tetragonal perovskite BaTiO$_3$, Pd$_{i}$ defect / r2SCAN with HSE06 band edges (remark: the perfect host is probably unstable at 0 K; not converged with the cell's size; a lower state may be missing; less sure for a partly filled d or f shell; a charge may not be stable; the host's gap is unsure) / transition level above valence band (+4/+3) 0.38 eV / transition level below conduction band (+4/+3) 2.93 eV
tetragonal PbTiO$_3$ (P4mm), Mn$_{i}$ defect / DD-RSH-CAM (remark: a lower state may be missing; less sure for a partly filled d or f shell; this method missed its lab check) / transition level above valence band (+3/+2) 2.60 eV / transition level below conduction band (+3/+2) 1.26 eV / transition level above valence band (+2/+1) 2.94 eV / transition level below conduction band (+2/+1) 0.92 eV
alpha-Al2O3 (R-3c), Ca on Al's site next to N on O's site, in its lowest form at each charge / HSE06 (remark: the pair may not be bound; not checked against measurements) / transition level above valence band (-1/-2) 4.17 eV / pressure coefficient of the transition level's height above the valence band (-1/-2) 12 meV/GPa / pressure coefficient of the transition level's depth below the conduction band (-1/-2) 39 meV/GPa
ordered AlSb$_{0.75}$As$_{0.25}$ (P$\bar{4}$3m), Nb$_{Al}$ defect, alloy with ordered site occupancies / HSE06 (remark: spin-orbit coupling matters here, and is left out; less sure for a partly filled d or f shell) / transition level above valence band (+1/0) 0.17 eV / transition level below conduction band (+1/0) 1.25 eV
ordered AlSb$_{0.5}$As$_{0.5}$ (P$\bar{4}$m2), Pb$_{Al}$ defect, alloy with ordered site occupancies / G0W0 from r2SCAN + r2SCAN+rVV10 relaxation energies (remark: spin-orbit coupling matters here, and is left out; not converged with the cell's size; not checked against measurements) / transition level above valence band (+1/0) 1.12 eV
an extra Ag atom in amorphous SiO2 of ordinary density, built by bond switching, mean over cells' lowest sites / HSE06 on r2SCAN geometries (remark: not checked against measurements; the glass is a bond-switching model) / transition level above valence band (+1/0) 4.90 eV / transition level above valence band (0/-1) 5.85 eV
ZrSiO$_4$ (I4$_1$/amd), Ni$_{i}$ defect / G0W0 from r2SCAN + r2SCAN relaxation energies (remark: a lower state may be missing; less sure for a partly filled d or f shell; the host's gap may be too narrow; not converged with the cell's size; not checked against measurements) / transition level above valence band (+1/0) 5.05 eV
B-Ta$_2$O$_5$, Ti$_{Ta}$ defect / HSE06 (remark: less sure for a partly filled d or f shell; the host's gap is unsure; this method missed its lab check) / transition level above valence band (+1/-1) 1.10 eV / transition level below conduction band (+1/-1) 3.65 eV